Calculated properties

Calculations on gaseous Zr(OH) (name: hydroxozirconium) with r²SCAN-D4//ωB97X-D3(BJ) yield a change in electronic energy from doublet to quartet of 0.02 eV.

Calculations on gaseous Co(NO)⁺ (doublet, cation of: nitrosylcobalt) with ωB97M-V//ωB97X-D3(BJ) (remark: spin-contaminated) yield a change in electronic energy from doublet to quartet of 0.24 eV.